{"formula": "a parallel bilayer of WSi2N4 sliding from AbBcBbA BcCaCcB to AbBcBbA CaAbAaC stacking", "case": "under a vertical pressure of 8 GPa, sites lettered from the bottom, anions in capitals", "xc": "optB86b-vdW", "remark": "not checked against measurements; this method probably binds layers somewhat too strongly", "sliding barrier [meV per unit cell]": 39.08, "sliding barrier per area [meV/Å²]": 5.334}
{"formula": "InGaZnO4", "sg": "P2/m, No. 10", "case": "complex formed by Li at the Zn position and Sn at the In position, ordered cation arrangement, at the In site with 6 O nearest neighbours, mean distance 2.19 Å, net magnetization 2 μB in charge state +2 and 1 μB in charge state +1", "xc": "HISS + one-dimensional multiphonon theory with HSE06 coupling", "remark": "the pair isn't bound at some charges; such values missed their lab check badly, and real capture can be far faster", "direct multiphonon capture cross-section at 300 K (hole capture at charge +1) [cm²]": 4.9e-20}
{"formula": "gaseous MgCp2(NH3)", "case": "name: amminebis(cyclopentadienyl)magnesium", "xc": "binary-encounter-Bethe (BEB) theory on Hartree-Fock orbitals with an ωB97M-V threshold", "remark": "not checked against measurements", "total electron-impact ionization cross section at 8 eV [Å²]": 0.200, "total electron-impact ionization cross section at 10 eV [Å²]": 1.96, "total electron-impact ionization cross section at 12 eV [Å²]": 3.79, "total electron-impact ionization cross section at 15 eV [Å²]": 6.56, "total electron-impact ionization cross section at 20 eV [Å²]": 12.2, "total electron-impact ionization cross section at 30 eV [Å²]": 20.5}
{"formula": "Si2H6* on Si-terminated CoSi2(111) at a preadsorbed Cp coverage of 4.0 nm⁻²", "case": "slab cell with a surface area of 1.49 nm²", "xc": "RPBE//rev-vdW-DF2", "remark": "the same calculation in rev-vdW-DF2 missed its lab check on clean surfaces; the layer has a lower arrangement that the search missed", "adsorption energy (negative if bound) [eV]": 0.26}
{"formula": "Pca2₁ Hf0.25Zr0.75O2 with 6.25% Ti on the cation sites", "case": "no applied stress, random alloy modelled by one Zr23Hf7Ti2O64 SQS, single-domain, axis convention: 1 the longest axis, 3 parallel to P on the fluorite-referenced branch", "xc": "DFT-HSE06", "remark": "not checked against measurements", "elastic constant C44 [GPa]": 86, "elastic constant C55 [GPa]": 69, "elastic constant C66 [GPa]": 115}
{"formula": "zinc-blende GaAs", "sg": "F-43m", "case": "S on As's site next to a vacancy of As, net spin 1 μB at charge +1 and 0 μB at charge 0", "xc": "DFT-HSE06", "remark": "one charge is never the lowest (negative U); such values missed their lab check", "relaxation energy (charge 0, from the geometry of charge +1) [eV]": 0.36}
{"formula": "cubic BN", "case": "Ag in an interstitial position", "xc": "DFT-r2SCAN", "remark": "the spin is unsure; a lower state may be missing", "unpaired electrons (charge +2)": 1, "local moment on the Ag atom (charge +2, in its PAW sphere) [μB]": 0.32}
{"formula": "supported Co_4 cluster on bare m-WO3(001)", "case": "not reacted with the substrate", "xc": "rev-vdW-DF2", "remark": "the same calculation in r2SCAN+rVV10 missed its lab check; an atom lies within the surface; the heaped form may be barely stable, or a saddle", "energy of the heaped or upright form less the flat-lying form [eV]": 0.87}